First-principles data

Q: What does r2SCAN+rVV10 give for P4₁32 Ta₃Al₂C(100) grown on Aea2 Si₂CN₄(100)?
A: The closest atomic contact across the interface is 1.49 Å and the interfacial dipole is -0.62 eV.

Q: What does r2SCAN meta-GGA give for crystalline MoN on amorphous HfO2 with 4.5 O/nm² between them (remark: a learned potential made the glass; this method failed its lab check)?
A: The eWF is 5.059 eV.

Task: estimate the r2SCAN meta-GGA result for the crystalline Ti₃Au/amorphous HfO₂ interface (remark: a learned potential made the glass).
Answer: work function of the metal surface exposed by separating the interface 3.707 eV and work of adhesion W_ad for rigid separation 4.089 J/m2

Task: estimate the r2SCAN+rVV10 result for Fddd TiSi₂(111) grown on Cmce Ba₅Sb₄(001).
Answer: closest atomic contact across the interface 2.73 Å and interfacial dipole 2.41 eV

Task: estimate the HSE06 with spin–orbit coupling result for the Cd₀.₂₅Mg₀.₇₅S₀.₆₂₅Te₀.₃₇₅/ZnSe₁₋ₓTeₓ (x = 0.875) heterojunction (substrate: GaSb(001)).
Answer: conduction band lineup (ZnSe₀.₁₂₅Te₀.₈₇₅ measured from Cd₀.₂₅Mg₀.₇₅S₀.₆₂₅Te₀.₃₇₅) 0.131 eV, valence band lineup (Cd₀.₂₅Mg₀.₇₅S₀.₆₂₅Te₀.₃₇₅ measured from ZnSe₀.₁₂₅Te₀.₈₇₅) -0.731 eV, calculated energy gap of Cd₀.₂₅Mg₀.₇₅S₀.₆₂₅Te₀.₃₇₅ 2.406 eV and calculated energy gap of ZnSe₀.₁₂₅Te₀.₈₇₅ 1.806 eV

Q: What does r2SCAN+rVV10 with HSE06 band edges give for the interface between Pb(001) and KCl(001) (rock salt structure)?
A: The electron Schottky barrier is 2.96 eV.

Q: What does r2SCAN with HSE06 band edges give for WSi2 on ZnSe(001) (remark: this method failed a lab check: a barrier's change between two contacts on one III–V crystal; this method failed a lab check: a barrier's change between two nitrides or other such compounds on Si or Ge)?
A: The electron Schottky barrier is 1.40 eV and the hole Schottky barrier is 0.89 eV.

Q: What does r2SCAN+rVV10 with HSE06 band edges give for the Fm3̄m Fe₃Al(111)/R3m MoS₂(0001) contact (remark: this method failed a lab check: a barrier's change between two metals on one substrate)?
A: The electron Schottky barrier is 0.58 eV and the hole Schottky barrier is 0.83 eV.

Q: What does r2SCAN+rVV10 give for Fm3̄m VH₂(111) grown on C2/m TiO(001)?
A: The work of separation is 1.96 J/m2, the closest atomic contact across the interface is 1.82 Å and the ΔΦ (VH₂ relative to TiO) is 1.67 eV.

Task: estimate the r2SCAN+rVV10 with HSE06 band edges result for Cmcm CaSO4(001) on Cmcm InPO4(001).
Answer: valence band lineup (CaSO₄ measured from InPO₄) -0.14 eV and conduction band lineup (CaSO₄ measured from InPO₄) 3.55 eV

Q: What does r2SCAN+rVV10 give for Fm3̄m TaC(100) grown on Pmc2₁ AlGaN₂(010) [wurtzite (10-10)]?
A: The closest atomic contact across the interface is 2.15 Å and the interfacial dipole is -0.82 eV.

Q: What does r2SCAN meta-GGA give for B occupying the Si site at the junction of C49 TiSi₂(010) with Si(001) (1.69 × 10¹⁴ atoms per square centimeter) (remark: another sort of site lies lower; an idealized interface; this method failed its lab check)?
A: The Schottky barrier height for electrons, φ_Bn is 0.72 eV and the p-type Schottky barrier height is 0.06 eV.